DFT results

DFT-PBEsol predicts that a neutral arsenic monovacancy ($\mathrm{V_{As}}$) (next to 4 Al) in GaAl$_{3}$PAs$_{3}$ (No. 25) (calculated in a cell of 32 atoms) (remark: doubtful: the moment doesn't fit the electron count, so bands are partly filled on this k-mesh) has a net spin moment of the cell of 0.704 μB and a largest spin moment on one atom of 0.076 μB. r2SCAN+D3(BJ) predicts that hafnium diantimonide (HfSb$_{2}$) (No. 129) has a density of states within about 0.4 eV of the Fermi level of 0.322 states/eV per atom. PET-OMAD-S (machine-learned potential) gives a neutral Ga-on-Ba antisite in BaGa (P63/mmc) (24-atom cell, Ba-rich) a formation energy of 0.55 eV. DFT-PBEsol predicts that the (11$\bar{2}$0) surface plane of ordered In$_{0.5}$Ga$_{0.5}$As (No. 166) (9.6 Å thick film) has a work function of 4.67 eV. HISS predicts that KCuTe (P-6m2) has a calculated smallest direct gap of 2.014 eV and a hole mass (harmonic mean over directions) of 0.297 m_e. rVV10 predicts that lead on the indium site ($\mathrm{Pb_{In}}$) in InGa$_{7}$Se$_{6}$S$_{2}$ (No. 156) (substituted fraction x = 1/4) (remark: doubtful: the moment doesn't fit the electron count, so bands are partly filled on this k-mesh) has a net spin moment of the cell of 0.556 μB and a largest spin moment on one atom of 0.098 μB. DFT-r2SCAN gives gold on the tungsten site ($\mathrm{Au_{W}}$) in tetragonal tungsten trioxide (No. 130) (substituted fraction x = 1/8) a change in volume per atom of -0.930 %. r2SCAN+rVV10 predicts that a nanosheet of P$_{2}$WO$_{8}$ (No. 164) (thickness 1 layer) has an electron affinity of 8.08 eV. DFT-r2SCAN gives a neutral magnesium-on-nickel antisite defect ($\mathrm{Mg_{Ni}}$) in Mg$_{3}$Ni$_{2}$Ga (No. 227) (calculated in a cell of 24 atoms) a density of states within about 0.4 eV of the Fermi level of 0.409 states/eV per atom. HSEsol predicts that the (110) surface of CoAgCu (C2/m) (10.1 Å film) (remark: doubtful: the cells may be in different spin or electronic states, so their differences needn't come from the stated change) has a largest spin moment on one atom of 2.097 μB. DFT-HSE06 predicts that ordered TaW$_{0.2}$Mo$_{0.8}$ (No. 123) has a calculated band gap of 0.00 eV. DFT-PBEsol predicts that a neutral selenium monovacancy ($\mathrm{V_{Se}}$) in Sc$_{3}$Bi$_{2}$Se (No. 12) (calculated in a cell of 36 atoms) has a density of states within about 0.4 eV of the Fermi level of 0.477 states/eV per atom.